DFT results

* orthorhombic TiCo2PtAl2 (Amm2, no. 38): r2SCAN net spin moment 0.3 Bohr magnetons per atom
* cubic HfNi4Li (F-43m, no. 216): HSE06 V/N 12 Å³/atom
* monoclinic MgCu2SiSSe3 (Cm, no. 8): PET-MAD-S 1.6 (machine-learned potential) shear modulus (VRH average) 24.92 GPa, aggregate Young's modulus Y (VRH) 66.42 GPa, Poisson's ratio from the Hill-averaged bulk and shear moduli 0.332, speed of sound (longitudinal, polycrystalline) 4.739 km/s, polycrystalline shear wave velocity 2.375 km/s, elastic-constant Debye temperature TD 287.2 K
* tetragonal PdRu8 (I4/mmm, no. 139): MACE-MPA-0 (machine-learned potential) (remark: without LO-TO splitting) maximum zone-center phonon frequency (no LO-TO splitting) 186 cm-1
* CCl3F3Si (C2/m), at 1 GPa: HSE06+D3 (remark: doubtful: two programs disagree under rVV10) maximum first-shell bond length around fluorine 1.352 angstrom, ΔV/V0 -10.30 %
* monoclinic AgHSe (Cc, no. 9): PBEsol (remark: doubtful) length of lattice vector a 5.480 angstrom, avg. NN distance at the Ag site (12 neighbors) 2.975 angstrom
* trigonal Hg2Cd4S3Se3 (P3m1, no. 156), pressurized to 1 GPa: Stillinger-Weber (force field) V/N 26 Å³/atom
* cubic SiCl4 (silicon tetrachloride) (I-43m, no. 217), pressurized to 0.5 GPa: rev-vdW-DF2 CBM effective mass 0.70 m_0
* Cd4HgTe2Se3 (Cm), -1.5% biaxial strain in the (100) plane: SevenNet-l3i5 (machine-learned potential) V/N 32 Å³/atom
* CoMn2Ni6 (C2/m), on the lattice of CoPd2Ni6: r2SCAN calculated band gap Eg 0.0 eV
* Cs2CaMgAg2S4 (C222): PBEsol V/N 28 Å³/atom
* Al2Ga3N3As2 (C2): PBEsol V/N 15 Å³/atom
* hexagonal Ga5C3N (P63mc, no. 186): BEEF-vdW enthalpy of formation 0.3 eV per atom
* In4BN2As3 (R3m): PET-OMAD-S (machine-learned potential) V/N 20 Å³/atom
* rhombohedral W2CoCuAl4 (R-3m, no. 166): WC density of states within about 0.2 eV of the Fermi energy 0.699 states/eV per atom
* tetragonal CdGeS2 (P4/mmm, no. 123), in the unit cell of MgGeS2: GAM C33 164.5 GPa, C44 33.70 GPa, Poisson's ratio from the Hill-averaged bulk and shear moduli 0.281, speed of sound (longitudinal, polycrystalline) 5.148 km/s, polycrystalline shear wave velocity 2.839 km/s, elastic-constant Debye temperature TD 348.5 K